DFT results

Crystal; Symmetry; Functional; Result
RbCa2NpBr8; P2/m; r2SCAN+U; "other spins edge below the valence band top 0.95 eV; other spins edge above the conduction band bottom 0.80 eV"
palladium indium antimonide PdIn6Sb2; P-62m, #189; r2SCAN+rVV10; "quadrupole coupling size (Sb) 115 MHz; highest NQR line (Sb) 34.4 MHz"
intermetallic Y3Cu2Ag; P4/mmm, #123; r2SCAN; "states at the Fermi level per eV per atom of its element (Y 4d) 0.73; states at the Fermi level per eV per atom of its element (Cu 3d) 0.095; states at the Fermi level per eV per atom of its element (Ag 4d) 0.050"
thallium manganese bromide Tl2MnBr4; P21/m, #11; HSE06; sizes of the largest moments within atomic spheres (Mn) 4.39 μB